DFT results

ZnInGaO4 [R3m], Al on In's site
functional: HSE06
remark: this charge state isn't settled
nearest-neighbour distance dNN of Al (neighbour: O), charge +2: 1.83 Å
off-center displacement of Al (charge state +2): 0.29 Å
nearest-neighbour distance dNN of Al (neighbour: O), charge 0: 1.99 Å
off-center displacement of Al (charge state 0): 0.01 Å

gas-phase dissociation GaMe(O2CH) → GaMe + O2CH
functional: CCSD(T)//ωB97X-D3(BJ)
remark: not checked against measurements
BDE at 0 K: 3.26 eV

clean Rh(111), surface Rh atom (bonded to 9 Rh, and to S of the adsorbate; 0.1 Å above the adsorbate-free surface's top heavy atom; one of 2 alike) beside intact adsorbed H2S, surface coverage 1.01 nm⁻²
functional: r²SCAN ΔSCF on r²SCAN+rVV10 geometries
remark: at best metastable, as a reacted form is lower
Rh 3d5/2 core-electron binding energy (CEBE) from EF on a scale anchored to one measured line: 307.07 eV
binding energy offset of the rhodium 3d5/2 photoemission peak from the substrate's own peak: -0.15 eV
initial-state contribution to the Rh 3d5/2 core-level shift relative to the substrate peak: -0.30 eV
ΔBE_final(Rh 3d5/2) vs. substrate peak: 0.15 eV

SiH3SiHSiH3 adsorbed on Si-terminated hexagonal MoSi2(10-11)
functional: optB88-vdW//rev-vdW-DF2
remark: the same calculation in rev-vdW-DF2 missed its lab check; some starts fell apart, so it may be short-lived
reaction energy of formation from gaseous SiH₄ and gaseous H₂: -1.00 eV

the gas-phase reaction Sb(OiPr)3 → Sb(OH)(OiPr)2 + propene
functional: r²SCAN-D4//PBE0-D3(BJ)
remark: not checked against measurements
single-step enthalpy barrier at 298 K: 219.6 kJ/mol

2×1 reconstruction of Si(100) with one H at each end of every dimer, ordered monolayer of the alkyne C8H6 (Si-H* + R-C≡CH → Si-CH=CHR*, R = phenyl), Γ = 3.38 molecules nm⁻², 2/cell
functional: BEEF-vdW on rev-vdW-DF2 geometries
remark: not checked against measurements
reaction energy per molecule relative to the uncoated surface and gas-phase molecules (negative = favorable): -2.15 eV

the reaction cyclo[C(CH2)CCHCHCH]* → cyclo[C(CH)CCHCHCH]* + H* on Si-terminated PtSi(011) (axes b < a < c)
functional: harmonic transition-state theory on r²SCAN+rVV10//rev-vdW-DF2
remark: the same calculation in rev-vdW-DF2 missed its lab check on barriers
log10 of the rate constant of the forward reaction in s⁻¹ at 200 °C: -0.1
log10 of the rate constant of the forward reaction in s⁻¹ at 300 °C: 2.2
log10 of the rate constant of the forward reaction in s⁻¹ at 400 °C: 3.9
base-10 logarithm of the per-site reverse rate constant in s⁻¹ at 300 °C and unit coverages: -0.7

amorphous InZnO_x (In/Zn = 1/5), O atom (neighbours Zn at 1.97 Å (which has 3 O), Zn at 1.97 Å (4 O), Zn at 2.11 Å (4 O), In at 2.15 Å (5 O); 3.37 Å from the defect) at an O vacancy (charge +1; the missing O was bonded to 1 In and 3 Zn; nearest metals Zn at 1.7 Å, Zn at 2.3 Å, Zn at 2.4 Å, In at 2.6 Å and Zn at 3.3 Å)
functional: HSE06 on r²SCAN geometries
remark: not checked against measurements; a learned potential made the glass; this form is never the stable one in HSE06
contact hyperfine parameter for O-17: -51.1 MHz
smallest-magnitude principal component of the oxygen-17 hyperfine interaction: -37.9 MHz
principal value of A(¹⁷O) with the second-largest magnitude: -38.2 MHz
¹⁷O HFC tensor principal value of greatest magnitude: -77.1 MHz

reaction MoH(Cp)* → MoH* + (Cp)* on Mo(321)
functional: optB88-vdW//rev-vdW-DF2
remark: the same calculation in rev-vdW-DF2 missed its lab check; only an estimate, as no saddle converged
transition-state energy relative to the adsorbed reactant: 1.25 eV

gas-phase reaction SiMe4 + NH3 → SiMe3(NH2) + CH4
functional: ωB97M-V//PBE0-D3(BJ)
reaction enthalpy ΔHr at T = 298 K: -56.4 kJ/mol
ΔG (298 K, 1 bar): -60 kJ/mol
ΔG (500 K, 1 bar): -63 kJ/mol
ΔG (700 K, 1 bar): -66 kJ/mol

cleavage of the MoBr(CO)–Br bond in gas-phase MoBr₂(CO)
functional: CCSD(T)//ωB97X-D3(BJ)
remark: not checked against measurements
BDE at 0 K: 2.93 eV

gaseous PtHMe3, name: hydridotrimethylplatinum
functional: ωB97X-D3(BJ)
central atom–ligand distance d(Pt–H): 1.639 Å
shortest center-to-ligand Pt-C distance: 1.992 Å
longest Pt(center)–C(ligand) distance: 2.109 Å
minimum bond angle θ(C–Pt–C): 95 degrees
θ_max(C–Pt–C): 98 degrees
smallest carbon–platinum–hydrogen angle: 87 degrees

Ge-site-doped SiGe (F-43m) with 3.7×10²⁰ Ga atoms per cm³ (1.56% of that sublattice), ordered alloy phase, periodic dopants in the neutral charge state, undoped r2SCAN lattice vectors, spin-orbit effects omitted
functional: TASK on r²SCAN geometries
remark: not checked against measurements
L-valley energy relative to the conduction band minimum in the undoped host: 0.541 eV
conduction valley shift (EL − Ec)_doped − (EL − Ec)_undoped: -0.002 eV

anatase TiO₂ co-doped with 1 N substituting for O and 1 interstitial H per 8 formula units, stress-free Cm phase, most stable arrangement tested, ideal anatase frame with a ≤ b
functional: PBEsol on r²SCAN+rVV10 geometries
remark: this method missed its lab check
ε∞ along a: 6.97
optical dielectric constant along the b axis: 7.13
optical permittivity ε∞ along c: 6.34

C diffusion into the Co/Si-terminated CoSi₂(110) surface, 1.2 C/nm², most stable site at depth ≤ 2.15 Å → most stable site at 2.15–4.3 Å depth
functional: rev-vdW-DF2
remark: not checked against measurements; a lower route may have been missed
energy barrier for the entire pathway, neglecting zero-point vibrational energy: 1.44 eV
ΔE_ZPE (transition state minus initial state): -0.03 eV
pre-exponential factor k0 of the rate coefficient at 300 °C: 7.1e+12 s⁻¹

NbNiAs₂ [Pnma], at the r2SCAN equilibrium geometry, lattice constants ordered b < a < c
functional: r²SCAN+SOC + Boltzmann transport with a constant mean free path
remark: the same calculation in r2SCAN missed its lab check
single-band carrier concentration at 295 K from the absolute value of the mean RH: 1.75 ×10²² cm⁻³
μ_Hall/ℓ (T = 295 K, MFP ℓ in nm): 1.40 cm2/V·s

the aqueous cleavage of the Ge-H bond of GeH(GeH3)2-H (a cluster model of germanium) by water, 3 further explicit waters, in pure water, direct path with no adduct
functional: ωB97M-V/C-PCM//B3LYP-D4
remark: this method missed its lab check; the change with temperature is unreliable; ωB97M-V's barriers for Ge and SiGe are far above those from measured etch rates
decadic logarithm of the Eyring–Polanyi rate per bond in s⁻¹ at 80 °C in neat water: -18.1
decadic logarithm of the Eyring–Polanyi rate per bond in s⁻¹ at 160 °C in neat water: -14.0

rutile TiO₂ [P4₂/mnm], substitutional iron impurity at the titanium site, charge -2, spin 2, about D2h symmetry, nucleus: O with 2 Ti at 1.86 Å and 1 Fe at 2.10 Å, 2.1 Å from the atom with the most spin, mean of 4 alike
functional: HSE06
¹⁷O HFC principal value Aii (lowest in magnitude): -7.32 MHz
principal component of A(¹⁷O) with the second-largest magnitude: -8.33 MHz
oxygen-17 hyperfine interaction tensor eigenvalue farthest from zero: -12.3 MHz
A_iso^core(¹⁷O): 0.95 MHz

pre-reactive complex for the protonolysis reaction NbBr₅ + CH₃OH → Nb(CH₃O)Br₄ + HBr in the gas phase, singlet state
functional: PBE0-D3(BJ)//ωB97X-D3(BJ)
remark: not checked against measurements
enthalpy minus the summed enthalpies of the isolated reactants, all at 298 K: -69.7 kJ/mol

bare W(110) versus amorphous Si₃N₄ with 4.3 NH₂ and 4.3 NH per nm², initial uptake of tetrakis(dimethylamido)hafnium after the inhibitor 1,3-diisopropylimidazol-2-ylidene (100 Pa; a full layer wherever it stays), precursor pressure of 10 Pa
functional: transition-state theory on r²SCAN+rVV10 (no better than guessing on published processes)
remark: this method missed its lab check on sticking probabilities; first steps on ideal surfaces, not a film's selectivity; one patch of a glass that a learned potential made; the slab has a lower form; this approach missed its lab check on selectivity; uptake on W(110) may be too high
log10 uptake rate on W(110) minus log10 uptake rate on Si₃N₄ at 150 °C: -3.3
log10 uptake rate on W(110) minus log10 uptake rate on Si₃N₄ at 250 °C: -3.0
log10 uptake rate on W(110) minus log10 uptake rate on Si₃N₄ at 350 °C: -2.6

CH₃C(CH₃)O adsorbed on the N/Ti termination of TiN(100)
functional: r²SCAN+rVV10//rev-vdW-DF2
remark: the same calculation in rev-vdW-DF2 missed its lab check
binding energy to the surface (negative if bound): -1.32 eV
E_form (ref. CH₄(g), H₂O(g), H₂(g)): 1.92 eV

Bi5Cu4S10 [C2/m], r2SCAN structure, axes b < c < a
functional: r²SCAN + Boltzmann transport with a constant relaxation time
remark: this method missed its lab check on Hall coefficients for a constant mean free path; a component's sign depends on the scattering that is assumed; so anisotropic that a polycrystal's value can lie far from the mean
directional mean of the ordinary Hall coefficient for ωcτ ≪ 1 at 295 K (RH < 0 for electrons): 2.96 ×10⁻¹⁰ m³/C

amorphous SiOₓ with x = 1.5 (modelled as Si44O66), reaction Si-O + HF → Si-F + H-O of one molecule with one Si-O bond, at one 1.64 Å bond picked as typical, with the attacked Si bonded to 4 O, and the leaving O to 2 Si at an angle of 124° to the bond
functional: rev-vdW-DF2 on r²SCAN+rVV10 geometries
remark: not checked against measurements; the glass is a bond-switching model
pre-reactive complex energy relative to the separated reactants (free molecule and empty glass): -0.46 eV

Sn-O bond breaking by H2O in the water-solvated Sn(OH)₃-OSn(OH)₃ cluster model of SnO₂, hydrolytic cleavage in neat water with 2 additional explicit waters
functional: ωB97M-V/SMD//B3LYP-D4
remark: this method missed its lab check; rough, as its top isn't a saddle; the metal has fewer neighbors than in many solids, so may react far more easily than its film; the metal may hold too few waters; ωB97M-V's barriers on metals are below measured ones; forms with a further bridge, which can be much lower, were left out
in vacuo electronic energy contribution to the free energy of activation at 25 °C: 22.6 kJ/mol
ΔΔG‡_solv (continuum model, 25 °C): 16.9 kJ/mol
zero-point energy contribution to the Gibbs free energy of activation at 25 °C: 1.7 kJ/mol
thermal enthalpy part of the Gibbs energy barrier at 25 °C: -1.8 kJ/mol
−TΔS‡ at 25 °C: 3.0 kJ/mol